First-principles data

- the reaction Ir(CH2CHCH2)3* → Ir(CH2CHCH2)2* + CH2CHCH2* on Ir(211) precovered with 7.7 CO per nm², 1.82 nm² cell: rev-vdW-DF2 (remark: this method missed its lab check on clean surfaces' barriers) reaction barrier measured from the adsorbed reactant 0.37 eV, change in transition-state energy from the clean surface, with both energies relative to the gas 3.18 eV